Calculated properties

According to DFT (PBEsol), the (010) surface of Pb2Bi2Te5 (space group Cm) (9.5 Å film) has an avg. NN distance rNN of 3.022 angstrom, a film thickness (nucleus to nucleus) of 7.436 angstrom and a minimum distance between any two atoms of 2.899 angstrom.